Calculated properties

Crystal  Symmetry  Case  Theory  Remark  Result
GaAl2N3  Cc  (010) surface, 9.4 Å film  hybrid DFT (HSE06)  -  mean distance to the nearest neighbour 1.851 Å; distance between the film's outermost nuclei 7.755 Å; shortest distance between two atoms 1.779 Å
Mo2Al  No. 164  neutral vacancy on the Mo sublattice (V_Mo), 27-atom cell  DFT (r2SCAN)  -  density of states within about 0.4 eV of the Fermi level 0.497 states/eV per atom
Sr2PdO4  No. 55  -  r2SCAN+D3(BJ)-ATM  -  hole mass (harmonic mean over directions) 1.656 m_e
Nb5Si3 (pentaniobium trisilicide)  No. 69  Zn atom occupying a Nb lattice site (Zn_Nb) (site 3 of 3), 1 in 20  r2SCAN+SOC  doubtful: it includes the strain energy of another functional's geometry  substitution energy 2.19 eV
B19 WIr  -  -  vdW-DF3-opt1  doubtful: it includes the strain energy of another functional's geometry  energy of formation -0.32 eV per atom
Y2FeZnC  No. 123  Cu atom occupying a Fe lattice site (Cu_Fe), 1 in 6  GAM  -  density of states within about 0.4 eV of the Fermi level 0.578 states/eV per atom
RuBiO4  No. 14  -  MACE-MPA-0 (machine-learned potential)  -  volume 13.0 Å³ per atom
ilmenite-type LiNbO3  R-3  Ir substituting for Li, 1 in 8  SOGGA11  doubtful: it includes the strain energy of another functional's geometry  substitution energy 7.51 eV
PdAu3  No. 25  neutral H in an interstitial position (H_i), 32-atom cell  DFT (LDA)  -  density of states within about 0.4 eV of the Fermi level 0.344 states/eV per atom
Hf4TiVN4  No. 8  -  SCAN  doubtful: it includes the strain energy of another functional's geometry  energy of formation -1.60 eV per atom
Rh2Ga2Ge  No. 164  (10-10) face, 10.7 Å film  hybrid DFT (HSE06)  -  calculated band gap 0.00 eV
Ta4NbMo3  No. 47  neutral He in an interstitial position (He_i), 32-atom cell, from the pure elements  BEEF-vdW  doubtful: it includes the strain energy of another functional's geometry  defect formation energy 4.22 eV